Simulation summary

compound	case	method	remark	result
amorphous In-Ga-Zn oxide (In:Ga:Zn = 2:2:1)	In atom (bonded to 5 O at 2.05 to 2.30 Å), defect-free, quenched sample 7	HSE06 on r2SCAN geometries	such values missed their lab check, which had only other elements; a learned potential made the glass	indium-115 quadrupolar coupling C_Q -409 MHz
CH3CH/HfSi(210) (Si termination, lattice parameters b < c < a)	-	rev-vdW-DF2	this method missed its lab check	E_form using CH4 gas and H2 gas as references 0.99 eV
amorphous In-Ga-Zn oxide (In:Ga:Zn = 1:2:1)	O atom (neighbours Ga at 1.91 Å (which has 5 O), Zn at 2.00 Å (4 O), In at 2.08 Å (5 O), Zn at 2.27 Å (5 O)), defect-free, quenched sample 3, 1 eV broadening, energy scale calibrated to ZnO's measured peak	r2SCAN with a full core hole	such values missed their lab check; a learned potential made the glass	onset energy of the oxygen K-edge NEXAFS spectrum at the 0.25 Mb level 532.17 eV; O K-edge XAS centroid (528–548 eV) 538.24 eV; photon energy hν of the single maximum in the O K-edge photoabsorption cross-section 536.8 eV
Sc substituting for Al at the metastable form of the coincidence interface of Al3Sc(111) with N-terminated wurtzite AlN(000-1)	one antisite atom per 1.16 nm², matched at 4:13 surface cells, rotated by 13.9°, AlN strained by 3.2% and 3.2%	r²SCAN	not checked against measurements; an idealized interface, with no sites tried inside the AlN; the clean interface may be only metastable; the fracture surfaces are metastable; a lower, rearranged form isn't counted; the conductor would break within itself first; includes a transfer of charge that parted faces wouldn't have	free-surface segregation energy from a substitutional site in bulk Al3Sc (negative if bound) (antisite atom on the AlN fracture surface) -4.81 eV
dissociative attachment process e + PCl3 → Cl⁻ + PCl2 in the gas phase	-	CCSD(T)//ωB97X-D3(BJ)	not checked against measurements	thermochemical onset at 0 K -0.30 eV
Rh_n (n = 5) on O-precovered Ru(0001) (¼ ML O in hcp hollows, 2×2 periodicity)	lowest form found, unreacted with the surface	r2SCAN+rVV10	this method missed its lab check; rests on an intact structure that is metastable against reacting with the surface; the program warned about an electronic state; the slab's magnetism may be an artefact	Eb/n relative to isolated adatoms (positive = attractive) 0.64 eV
gaseous PdF4	name: palladium tetrafluoride	B2GP-PLYP-D3(BJ)//ωB97X-D3(BJ)	the singlet is spin-contaminated, so the true gap is probably about twice this	singlet energy relative to the triplet (without ZPE) 0.24 eV
Cu at the Σ5 (001) twist boundary in face-centred cubic Ir	one solute atom per 0.74 nm²	PBEsol	the same calculation in r2SCAN missed its lab check	min E_seg vs. substitutional solute in bulk Ir (E_seg < 0: segregation favored) -0.26 eV
Sc single atom on defective free-standing 1H-MoSe2 monolayer with a seven-atom vacancy (1 Mo + its 6 Se neighbours)	-	RPBE on r2SCAN+rVV10 geometries	not checked against measurements; may not be converged; the empty opening is metastable; assumes that the spin changes freely; leaving the opening costs more; this method shows no barrier at that structure	penetration barrier through the sheet from the landing site -0.01 eV
dissociative attachment process e + InCl2(NH3) → Cl⁻ + InCl(NH3) in the gas phase	-	CCSD(T)//ωB97X-D3(BJ)	not checked against measurements	thermochemical onset at 0 K -1.28 eV
CHCHCHCHC + O → CHCCHCHC + OH reaction with all species adsorbed on Ni(111)	-	r2SCAN+rVV10//rev-vdW-DF2	the same calculation in rev-vdW-DF2 missed its lab check; a much lower path may exist	activation barrier with respect to the separately adsorbed reactants 1.71 eV
H interstitial in 1:3:2 (In:Ga:Zn) amorphous In-Ga-Zn oxide	charge -1, as a hydroxyl whose O is bonded to Zn at 2.04 Å, In at 2.19 Å, In at 2.33 Å, with the next O 1.85 Å from H	r²SCAN	a learned potential made the glass; this method's wavenumbers just missed their lab check	harmonic O–H bond-stretching wavenumber 3310 1/cm; bond length d(O-H) 0.986 angstrom; Bader atomic charge of H 0.62 e